compound, space group, theory, result
SrGa₂UCl₈, #10, r2SCAN+rVV10, mean Bader atomic volume of strontium 19.5 Å3; mean Bader atomic volume of gallium 24.7 Å3; mean Bader atomic volume of uranium 19.0 Å3; mean Bader atomic volume of chlorine 33.7 Å3
ZrPtZn, #62, r2SCAN, mean Bader atomic volume of zirconium 14.0 Å3; mean Bader atomic volume of platinum 24.7 Å3; mean Bader atomic volume of zinc 13.5 Å3